Calculated properties

Task: estimate the r2SCAN result for In2Ga6AsP3Sb4 (Fmm2).
Answer: hole mass (harmonic mean over directions) 0.077 m_e and energy of mixing from InGa3P2Sb2 and InGa3As2Sb2 in the P-4m2 structure 0.390 meV/atom

Q: What does r2SCAN give for the (100) face of VTlCs2Se4 (No. 121) (film 8.4 angstroms in thickness)?
A: The electron affinity is 3.6 eV.

Task: estimate the WC result for a neutral Cd vacancy (site 1 of 4) in Mg2Cd4Se3Te3 (Cm) (36-atom cell, from the pure elements) (remark: doubtful: it includes the strain energy of another functional's geometry).
Answer: formation energy 2.8 eV

Q: What does PBEsol give for La substituting for Hf (13-fold site) in Hf5Te4 (I4/m) (10% La)?
A: The density of states within about 0.4 eV of the Fermi level is 0.653 states/eV per atom.

Task: estimate the HSE03 result for a neutral germanium self-interstitial in AuLaCaGe (No. 216) (supercell of 32 atoms).
Answer: density of states within about 0.4 eV of the Fermi level 0.308 states/eV per atom

Q: What does HSE06 give for RuCu7V (No. 44) (remark: doubtful: it includes the strain energy of another functional's geometry)?
A: The energy of mixing from VRu8 and VCu8 in the I4/mmm structure is 68.50 meV/atom.

Q: What does HSE06 give for the (001) face of Bi4Pt2Rh (No. 12) (film 12.1 angstroms in thickness) (remark: doubtful: it includes the strain energy of another functional's geometry)?
A: The surface energy is 1.0 J/m².

Q: What does LDA give for the (10-10) face of Mo3W4Nb2 (No. 164) (film 7.8 angstroms in thickness)?
A: The work function is 4.4 eV.

Task: estimate the r²SCAN+SOC result for In2AgPSe2 (No. 119) (remark: doubtful: it includes the strain energy of another functional's geometry).
Answer: formation energy -0.5 eV per atom

Q: What does N12 give for a neutral Ti vacancy (4-fold site) in Ti6GeSi2 (P31m) (54-atom cell)?
A: The density of states within about 0.4 eV of the Fermi level is 0.864 states/eV per atom.

Q: What does AM05 give for a zirconium substitutional on tungsten in WTiP2 (No. 164) (1 in every 9 substituted) (remark: doubtful: it includes the strain energy of another functional's geometry)?
A: The substitution energy is -1.0 eV.

Q: What does HSE06 give for Ir substituting for Co in TaNbCo (Fmmm) (1 in 12)?
A: The density of states within about 0.4 eV of the Fermi level is 0.615 states/eV per atom.